First-principles data

Calculations on a (010)-oriented surface of intermetallic CoCu4Al5 [C2/m] (4.0 Å slab) with HISS yield an average DOS within approximately ±0.2 eV of the Fermi level of 0.308 states/eV per atom, a spin polarisation in the vicinity of the Fermi level of 0.47 % and a largest single-site spin moment (m_max) of 1.837 μ_B. Calculations on neutral Al_Sn in intermetallic Pt9AlSn2 [P4/mmm] (24-atom simulation cell) with DFT (r2SCAN) yield an average outward relaxation of the first-neighbor shell around the defect of -0.043 angstrom and a maximum host-atom displacement of 0.072 angstrom.